Simulation summary

Compound; System; Functional; Remark; Result
α-cristobalite SiO2(101) with 4.9 single Si-OH groups per nm²; etch step (*O)3SiH + H2O(g) → (*O)2SiH(OH) + *OH (H2O breaking the Si-O back bond), simulation cell with a 1.63 nm² cross-section parallel to the surface; transition-state theory on r2SCAN+rVV10; this method missed its lab check on barriers; "log10 of the gas-surface reaction rate per open site in s⁻¹ at 1 Torr and 25 °C, gas phase as the initial state -17.4; log10 of the gas-surface reaction rate per open site in s⁻¹ at 1 Torr and 250 °C, gas phase as the initial state -9.1; log10 of the gas-surface reaction rate per open site in s⁻¹ at 1 Torr and 600 °C, gas phase as the initial state -4.5; log10 k_ads→TS (s⁻¹) at 25 °C, adsorbed state as reactant -17.2; log10 k_ads→TS (s⁻¹) at 250 °C, adsorbed state as reactant -4.7; log10 k_ads→TS (s⁻¹) at 600 °C, adsorbed state as reactant 2.0"
Si(100) 2×1 with both atoms of every dimer bearing one Cl; "etch step (*Ge)(*Si)SiCl2 + HCl(g) → (*Si)SiCl3 + *GeH (HCl breaking the Si-Ge back bond; once the site has reacted with 1 Cl2; Ge in place of one of the site's Si neighbours), simulation cell with a 1.18 nm² cross-section parallel to the surface"; transition-state theory on HSE06-D3(BJ)//r2SCAN+rVV10 with a CCSD(T) cluster correction; "r2SCAN+rVV10 missed its lab check on barriers; includes the strain of a crowded layer"; "log10 of the gas-surface reaction rate per open site in s⁻¹ at 1 Torr and 25 °C, gas phase as the initial state -24.3; log10 of the gas-surface reaction rate per open site in s⁻¹ at 1 Torr and 250 °C, gas phase as the initial state -12.7; log10 of the gas-surface reaction rate per open site in s⁻¹ at 1 Torr and 600 °C, gas phase as the initial state -6.4; log10 k_ads→TS (s⁻¹) at 25 °C, adsorbed state as reactant -17.5"